{"compound": "ordered Mo0.5W0.5SSe0.75Te0.25", "space_group": "Pm, monoclinic", "system": "2/2 superlattice", "method": "GFN1-xTB (tight binding)", "remark": "doubtful: it relaxed to a cell whose proportions differ from the given one's by over 8%", "volume [Å³ per atom]": 18.2}
{"compound": "AlBSb2", "space_group": "P-4m2, tetragonal", "method": "MACE-MPA-0 (machine-learned potential)", "volume [Å³ per atom]": 23.8}
{"compound": "Hf4CN", "space_group": "Cmmm", "system": "1 + 1 superlattice", "method": "DFT (PBE)", "volume [Å³ per atom]": 15.9}
{"compound": "Cd2AsH", "space_group": "P4/mmm, tetragonal", "method": "MACE-MPA-0 (machine-learned potential)", "volume [Å³ per atom]": 18.7}